compound, symmetry, system, theory, average carrier speed at the Fermi level [×10⁵ m/s]
hexagonal ScAgSn, No. 189, r2SCAN structure, HSE06 hybrid DFT, 4.15
La4B4Cl5, C2/m, "r2SCAN structure, axes b < c < a", r2SCAN + SOC, 7.28
parkerite-type Ni3Bi2Se2, -, "r2SCAN structure, axes c < b < a", DFT (PBEsol), 5.48
B20 rhodium monosilicide, -, r2SCAN structure, r2SCAN meta-GGA, 3.32